formula, method, shortest interatomic distance across the interface [Å], interfacial dipole energy [eV]
"hexagonal Ta₄AlC₃ (0001) grown on rhombohedral Al₂O₃ (0001), lattice match 2", r²SCAN+rVV10, 2.58, 1.39